Calculated properties

[DFT-r2SCAN] Ta3Sr2NaO9 in P-3m1, neutral Na-on-Sr antisite, supercell of 30 atoms: density of states within about 0.4 eV of the Fermi energy = 0.176 states/eV per atom
[DFT-HSE06] Ag2Ba2AsSb in P-6m2, (11-20) slab, 9.4-Å-thick slab: ionization energy = 3.73 eV
[MS-PBEl] ZrAg3KS4 in P-43m: mh* (harmonic average over directions) = 0.845 m₀
[MACE-MPA-0 (machine-learned potential)] Nb2TaSr4LiO12 in I4/mmm: frequency of the highest optical mode at Γ in the computed cell = 830.4 1/cm